DFT results

Formula	Symmetry	Case	Theory	Remark	Result
Ga3BAs4	P-4m2	-	DFT (r2SCAN)	-	volume 20.3 Å³/atom
ordered KZnAs0.5Sb0.5	P-6m2	-	hybrid DFT (HSE06)	-	calculated band gap 0.37 eV
TiPdCuIn	F-43m	-	DFT-PBEsol	-	bulk modulus 150 GPa
ScPtCuZn	F-43m	-	hybrid DFT (HSE06)	-	calculated band gap 0.00 eV
ordered ZrS0.5Se0.5Te	P3m1	-	rVV10	without LO-TO splitting	top optical phonon 292 cm-1
SrCuSn	P63/mmc	-	optB88-vdW	without LO-TO splitting	top optical phonon 177 cm-1
In3SbP3As	Amm2	-	GAM	doubtful: it relaxed to a cell whose proportions differ from the given one's by over 8%	volume 28.0 Å³/atom
BaZrSi2O7	C2	-	BLYP	-	mean electron mass 2.57 m_e
Ag2ZnGeS3Se	Cm	-	PET-OMat-S+D3(BJ) (machine-learned potential)	-	energy of formation -0.38 eV/atom
Rb2AgRhF6	Fm-3m	-	hybrid DFT (HSE06)	-	density 4.870 g/cm³; mean distance to the nearest neighbour 2.251 Å; lattice constant a 8.776 Å; mean distance from the Ag site to its 6 nearest neighbours 2.405 Å
YHfCu4Al2	P-6m2	-	MACE-MPA-0 (machine-learned potential)	-	elastic constant C44 50.21 GPa; Poisson's ratio (Hill average) 0.289; longitudinal speed of sound in a polycrystal 4.748 km/s; transverse speed of sound in a polycrystal 2.586 km/s; elastic Debye temperature 338.2 K
RbHS	Cmcm	+2% biaxial strain in the (001) plane, other dimensions held	hybrid DFT (HSE06)	-	calculated smallest direct gap 4.137 eV